Computed values

scalar-relativistic Hartree-Fock gives the Sc + Pb system (two neutral atoms in free space) (lowest state found, classical two-body scattering using the repulsive portion of V(R), COM collision energy) (remark: not checked against measurements) a momentum-transfer cross section (at 100 eV) of 5.16 Å², a momentum-transfer cross section (at 300 eV) of 3.07 Å², a momentum-transfer cross section (at 1000 eV) of 1.63 Å² and a momentum-transfer cross section (at 3000 eV) of 0.858 Å².
RPBE//rev-vdW-DF2 gives CH_ad → C_ad + H_ad on Al/Ni-terminated NiAl(110) an activation barrier from the adsorbed reactant of 1.28 eV.
r2SCAN on r2SCAN+rVV10 geometries gives the reaction Si-Si + H2O → Si-OH + H-Si of one molecule with one Si-Si bond in SiOₓ (amorphous, x = 1.5, cell formula Si44O66) (at one 2.41 Å bond picked for a low transition state, with the attacked Si bonded to 2 O and 2 Si, and the leaving Si to 4 Si at angles of 97°, 118° and 121° to the bond) (remark: the same calculation in r2SCAN+rVV10 missed its lab check on reaction energies; the glass is a bond-switching model) a reaction energy (from the free gas and the empty glass, negative if favourable) of -0.14 eV.
transition-state theory on rev-vdW-DF2 gives one adsorbed Al atom on the bare (110) surface of RuAl (remark: the same calculation in r2SCAN+rVV10 missed its lab check on barriers) a rate per path of hopping in the easiest direction (25 °C) of 4.7 s⁻¹, a rate per path of hopping in the easiest direction (100 °C) of 1500 s⁻¹, a rate per path of hopping in the easiest direction (250 °C) of 1.1e+06 s⁻¹ and a rate per path of hopping in the easiest direction (400 °C) of 4.4e+07 s⁻¹.
r²SCAN gives Si on Rh's site paired with one Rh vacancy in RhSi [Pnma] (remark: not checked against measurements; a lower path may exist) a migration volume (along c) of 5.8 Å³, a Vineyard attempt frequency (along c) of 40 THz and a magnitude of the saddle's imaginary frequency (along c) of 2.8 THz.
LAK with a full core hole on r2SCAN geometries gives an O atom (neighbours Ga at 1.83 Å (which has 4 O), Zn at 1.95 Å (5 O), Zn at 1.98 Å (4 O)) in amorphous InGaZnO4 (a-InGaZnO4) (quenched structure 8 without defects, reorganized into a lower-energy form, spectrum broadened by 1 eV, energy scale aligned using the measured ZnO peak) (remark: such values missed their lab check; a learned potential made the glass) an onset of the O K-edge absorption (where the cross-section reaches 0.25 Mb) of 531.99 eV, a centroid of the O K-edge absorption (over 528 to 548 eV) of 538.54 eV, a peak energy of the O K-edge absorption (1st of 3 peaks) of 535.4 eV, a peak energy of the O K-edge absorption (2nd of 3 peaks) of 540.2 eV and a peak energy of the O K-edge absorption (3rd of 3 peaks) of 543.5 eV.
ωB97M-V/SMD//B3LYP-D4 gives the aqueous cleavage of the Si-O bond of Si(OH)2F-OSi(OH)3 (a cluster model of SiO2) by acid hydrolysis with H3O⁺ (3 further explicit waters, etchant at 1 mol/L, an alternative to the lowest path found, associative path) (remark: this method missed its lab check; probably too high, as the hydronium must stay beside the bond) a Gibbs energy barrier at 25 °C (largest rise from the reactants or any minimum reached first) of 80.8 kJ/mol.
transition-state theory on ωB97M-V//r2SCAN+rVV10 gives the reaction HfI4 → HfI3* + I* on amorphous Ta2O5 with 4.7×10¹⁴ OH/cm² (at a gas pressure of 10 Pa, in a 1.27 nm² simulation cell) (remark: r2SCAN+rVV10 missed its lab check on sticking probabilities; a lower path may exist; includes a surface proton's move; one patch of a glass that a learned potential made; the product can fall back, so it assumes a further step that takes 1 s; the saddle covers only part of the step; the slab has a lower form; with estimated vibrations) a log10 of the net rate per site in s⁻¹, ignoring competing reactions (150 °C) of -5.5, a log10 of the net rate per site in s⁻¹, ignoring competing reactions (250 °C) of -4.8, a log10 of the net rate per site in s⁻¹, ignoring competing reactions (350 °C) of -4.2 and a log10 of the net rate per site in s⁻¹, ignoring competing reactions (450 °C) of -3.9.
r²SCAN gives a Ga atom (bonded to 4 O; 3.16 Å from the defect) at an O vacancy holding one H (charge +1; as H on metal; the missing O was bonded to 2 In and 1 Ga; nearest metals Ga at 1.8 Å, In at 2.1 Å, In at 2.2 Å, Ga at 3.1 Å and Ga at 3.2 Å) in a-InGaZnO (In:Ga:Zn = 1:3:2) (remark: not checked against measurements; a learned potential made the glass; without the cell's charged background, about 0.2 eV higher per unit of positive charge; with the core hole its sign may differ) an initial-state Ga 1s binding-energy shift (relative to its element's mean in the defect-free film) of -0.38 eV and an initial-state Ga 1s binding-energy shift (relative to the same atom without the defect) of 0.14 eV.
ωB97M(2)//PBE0-D3(BJ) predicts that the gas-phase reaction MgCp2(OH2) → MgCp2 + H2O (remark: not checked against measurements) has a bond dissociation enthalpy at 298 K of 21.8 kJ/mol.
r2SCAN+rVV10 predicts that vacancy-compensated Y-doped Pca2₁ ZrO2, Y on 6.25% of cation sites and vacancies on 1.56% of O sites (zero stress, one Zr30Y2O63 special quasirandom structure (SQS)) has a mean Born effective charge of Y of 3.99 e, a mean Born effective charge of Zr of 5.34 e and a mean Born effective charge of O of -2.67 e.
LDA predicts that a (110) superlattice of rutile TiO2 and ZrO2 (3 and 1 cation planes in turn, stress-free, space group P1, the ideal rutile cell's axes a ≤ b) (remark: not checked against measurements; the rutile cell can't hold a distortion that may lower it; functionals give different space groups; undoped rutile TiO2 comes out much too soft) has a mean polar displacement of Ti along a of 0.022 Å, a mean polar displacement of Ti along b of 0.022 Å and a mean polar displacement of Ti along c of 0.024 Å.
PBE0-D3(BJ)//ωB97X-D3(BJ) predicts that the gas-phase reaction e + Ru(C6H6)2 → C6H6⁺ + Ru(C6H6) + 2e (remark: not checked against measurements) has a thermochemical threshold energy at 0 K of 10.96 eV.
r2SCAN+rVV10//rev-vdW-DF2 predicts that CHNH adsorbed on the (110) facet of Al3Ti with Al as the terminating layer (remark: the same calculation in rev-vdW-DF2 missed its lab check) has a formation energy (against CH4(g), NH3(g) and H2(g)) of 1.50 eV.
r²SCAN gives a Ge–O defect pair (Ge_{Si}–O_{i}) in α-quartz SiO2 [P3_221] (charge -2, C1 symmetry, atom: the defect's O, with 1 Si and 1 Ge as neighbours) a single-atom (Einstein) wavenumber (stiffest axis, with all other atoms held) of 736 cm-1, a single-atom (Einstein) wavenumber (middle axis, with all other atoms held) of 638 cm-1 and a single-atom (Einstein) wavenumber (softest axis, with all other atoms held) of 276 cm-1.
r2SCAN+rVV10 predicts that the added Cu atom (originally bonded to 3 Cu) carrying 2 Cl and 1 N2H4 on Cu(111) with an adatom (1.37 nm² cell) has a Bader charge of the Cu atom of 0.56 e, a total Bader charge of the ligands of -1.05 e, an outward displacement of the Cu atom of 0.16 Å, a length of the Cu atom's shortest bond to the surface of 2.44 Å and a number of the Cu atom's remaining bonds to the surface of 3.